Calculated properties

- tetrataenite (FeNi), (110) slab, 10.5 Å film: DFT (PBE) density of states within about 0.2 eV of the Fermi level 0.848 states/eV per atom, spin polarisation near the Fermi level -60.40 %, largest spin moment on one atom 2.926 μB
- ZrAs2 (Pnma, orthorhombic), (010) slab, 5.5 Å film: DFT-LDA density of states within about 0.2 eV of the Fermi level 0.490 states/eV per atom
- Fe4Co (I4/mmm), (001) surface, 21.4 Å film: DFT (PBE) density of states within about 0.2 eV of the Fermi level 0.849 states/eV per atom, spin polarisation near the Fermi level -36.93 %, largest spin moment on one atom 2.916 μB
- CsCl-type CoTi, (110) slab, 4.2 Å film: vdW-DF density of states within about 0.2 eV of the Fermi level 0.903 states/eV per atom, largest spin moment on one atom 0.000 μB
- MoOSe (P213), (001) surface, 11.1 Å film: DFT (PBEsol) (remark: doubtful: the cells may differ in a second way, such as a distortion that only some of them made, so their differences needn't come from the stated change) density of states within about 0.2 eV of the Fermi level 0.395 states/eV per atom
- Co2FeMn (P4mm, tetragonal): DFT-LDA (remark: doubtful) density of states within about 0.2 eV of the Fermi level 1.687 states/eV per atom, mean Fermi velocity 2.478 10⁵ m/s, spin polarisation near the Fermi level -6.00 %, largest spin moment on one atom 1.131 μB
- TiGeSi (Imm2, orthorhombic), (010) slab, 5.2 Å film: DFT-LDA density of states within about 0.2 eV of the Fermi level 0.788 states/eV per atom
- ordered PdGe0.5Si0.5 (Pmc21, orthorhombic), (010) slab, 12.6 Å film: DFT-LDA (remark: doubtful) density of states within about 0.2 eV of the Fermi level 0.378 states/eV per atom
- CoNi2Si6 (P-3m1): r2SCAN meta-GGA density of states within about 0.2 eV of the Fermi level 0.135 states/eV per atom
- MoSi2-type AlAu2, (001) slab, 13.1 Å film: DFT (PBE) density of states within about 0.2 eV of the Fermi level 0.265 states/eV per atom
- ordered W0.5Mo0.5GeSi (Amm2, orthorhombic), (010) slab, 7.0 Å film: DFT (PBE) density of states within about 0.2 eV of the Fermi level 0.694 states/eV per atom
- Pd (Fm-3m, cubic): DFT (PBE) density of states within about 0.2 eV of the Fermi level 2.241 states/eV per atom, mean Fermi velocity 2.783 10⁵ m/s
- Ni2LuB2C (I4/mmm, tetragonal), (100) slab, 3.5 Å film: r2SCAN meta-GGA density of states within about 0.2 eV of the Fermi level 0.508 states/eV per atom
- CsCl-type PdMn: LDA (VWN) (remark: not the ground state) density of states within about 0.2 eV of the Fermi level 0.634 states/eV per atom, spin polarisation near the Fermi level -58.47 %, largest spin moment on one atom 3.793 μB; vs measured: PdMn (P4/mmm): ordered moment 4.4 μB (for Mn, neutron diffraction)
- CaF2-type NiSi2, (111) slab, 12.5 Å film: DFT (PBE) density of states within about 0.2 eV of the Fermi level 0.313 states/eV per atom
- HfSTe (P3m1, trigonal), nanosheet, 4 layers: DFT (PBE) density of states within about 0.2 eV of the Fermi level 0.208 states/eV per atom
- ZrRe2 (P63/mmc), (10-10) surface, 4.6 Å film: r2SCAN meta-GGA density of states within about 0.2 eV of the Fermi level 1.642 states/eV per atom
- Mo2WTa2 (Fmmm, orthorhombic), (010) slab, 4.6 Å film: r2SCAN meta-GGA density of states within about 0.2 eV of the Fermi level 1.011 states/eV per atom
- NbRuCoAl (P4mm), (110) surface, 8.7 Å film: DFT (PBE) (remark: doubtful) density of states within about 0.2 eV of the Fermi level 0.502 states/eV per atom
- MoTi (Cmmm, orthorhombic), (100) slab, 4.7 Å film: DFT (PBEsol) density of states within about 0.2 eV of the Fermi level 1.337 states/eV per atom
- InBNSb (R3m, rhombohedral), (11-20) slab, 9.0 Å film: DFT (PBE) density of states within about 0.2 eV of the Fermi level 0.286 states/eV per atom
- Co2La2O3Se2 (I4/mmm, tetragonal), (100) slab, 4.0 Å film: DFT (PBEsol) (remark: not the ground state) density of states within about 0.2 eV of the Fermi level 0.676 states/eV per atom, spin polarisation near the Fermi level -31.88 %, largest spin moment on one atom 1.996 μB
- Au3Na2, thin film exposing the (100) face, about 7 Å thick, with Pd for the outermost Au: DFT (PBE) (remark: doubtful) density of states within about 0.2 eV of the Fermi level 0.522 states/eV per atom
- C49 ZrSi2, (001) slab, 5.5 Å film: DFT-LDA density of states within about 0.2 eV of the Fermi level 0.531 states/eV per atom
- 4Hc-TaSe2, nanosheet, 2 layers: DFT-LDA density of states within about 0.2 eV of the Fermi level 0.796 states/eV per atom
- hexagonal NbB2, (11-20) slab, 10.8 Å film: DFT-LDA (remark: doubtful) density of states within about 0.2 eV of the Fermi level 0.328 states/eV per atom
- In2SbBi (P4mm), sheet, 4 layers: PBE+D3(BJ) (remark: doubtful) density of states within about 0.2 eV of the Fermi level 0.244 states/eV per atom
- Ni, thin film exposing the (11-20) face, about 8 Å thick, with Fe for the outermost Ni: DFT (PBE) density of states within about 0.2 eV of the Fermi level 1.319 states/eV per atom, spin polarisation near the Fermi level -66.29 %, largest spin moment on one atom 2.947 μB
- ZrTiSi4 (F222), (110) surface, 8.6 Å film: DFT-LDA density of states within about 0.2 eV of the Fermi level 0.654 states/eV per atom
- Ge5C (P3m1, trigonal), (11-20) slab, 5.7 Å film: DFT-LDA density of states within about 0.2 eV of the Fermi level 0.374 states/eV per atom
- PtW (Pmma, orthorhombic), (001) slab, 15.0 Å film: r2SCAN meta-GGA density of states within about 0.2 eV of the Fermi level 0.715 states/eV per atom
- CoNb4Si (P4/mcc, tetragonal), (101) slab, 7.7 Å film: DFT (PBEsol) density of states within about 0.2 eV of the Fermi level 1.087 states/eV per atom